We ran r2SCAN+rVV10 on PaCu₂Cs₂Se₄ (C2/m) and found that its convex hull distance ΔE_hull is 0.0 meV per atom, its cohesion energy is 4.27 eV per atom, its D_calc is 6.24 g/cm3 and its formation energy per atom including spin-orbit coupling is -1.209 eV per atom.
We ran r²SCAN on Pd₄RhSc₅ (P4/mmm) (remark: metallic, and in good metals electrons carry most of the heat) and found that its K/G is 3.26, its v_l is 5.01 km/s, its sound velocity v_T (shear mode) is 2.34 km/s, its mean acoustic wave velocity is 2.63 km/s, its Debye temperature θ_D is 301 K and its minimum lattice thermal conductivity is 0.80 W/(m·K).
When Ba₈Ge₂P (C2/m) is calculated with r²SCAN, the 11 component of the elastic stiffness tensor in Voigt notation is 20.7 GPa, the 12 component of the elastic stiffness tensor in Voigt notation is 11.1 GPa, the 13 component of the elastic stiffness tensor in Voigt notation is 8.5 GPa, the 22 component of the elastic stiffness tensor in Voigt notation is 34.3 GPa, the 23 component of the elastic stiffness tensor in Voigt notation is 13.3 GPa and the 33 component of the elastic stiffness tensor in Voigt notation is 30.3 GPa.
We ran r2SCAN with spin–orbit coupling on BeFr₃H₅ (I4/mcm) and found that its spin-orbit-induced spin splitting in the valence band is 0.00 meV, its coefficient α of the SOC-induced valence-band spin splitting is 0.00 eV Å, its conduction band spin-splitting energy is 0.00 meV and its coefficient α of the linear-in-k spin splitting in the conduction band is 0.00 eV Å.